Q: What does detailed balance with unit sticking on rev-vdW-DF2 give for Hf(N(CH3)2)3Cp adsorbed on the Hf/N-terminated HfN(100) surface (remark: this method missed its lab check on binding energies; some starts fell apart, so it may be short-lived)?
A: The log10 of the rate constant for desorption in s⁻¹ at 200 °C is -1.4, the log10 of the rate constant for desorption in s⁻¹ at 300 °C is 2.7 and the log10 of the rate constant for desorption in s⁻¹ at 400 °C is 5.6.

Q: What does detailed balance with unit sticking on optB88-vdW//rev-vdW-DF2 give for CH3F on the (100) surface of iridium (remark: the same calculation in rev-vdW-DF2 missed its lab check on binding energies)?
A: The log10 of the rate constant for desorption in s⁻¹ at 200 °C is 11.6, the log10 of the rate constant for desorption in s⁻¹ at 300 °C is 11.9 and the log10 of the rate constant for desorption in s⁻¹ at 400 °C is 12.2.

Q: What does detailed balance with unit sticking on r²SCAN+rVV10//rev-vdW-DF2 give for cyclo[CH(SiH3)CHCHCHCH]/tetragonal MoSi2(110), Mo/Si termination (remark: the same calculation in rev-vdW-DF2 missed its lab check on binding energies; some starts fell apart, so it may be short-lived)?
A: The log10 of the rate constant for desorption in s⁻¹ at 200 °C is -8.1, the log10 of the rate constant for desorption in s⁻¹ at 300 °C is -3.3 and the log10 of the rate constant for desorption in s⁻¹ at 400 °C is 0.1.

Task: estimate the detailed balance with unit sticking on optB88-vdW//rev-vdW-DF2 result for Al(MeCp) adsorbed on Al-terminated D023-ZrAl3(110) (remark: the same calculation in rev-vdW-DF2 missed its lab check on binding energies).
Answer: log10 of the rate constant for desorption in s⁻¹ at 200 °C -1.5, log10 of the rate constant for desorption in s⁻¹ at 300 °C 1.7 and log10 of the rate constant for desorption in s⁻¹ at 400 °C 3.9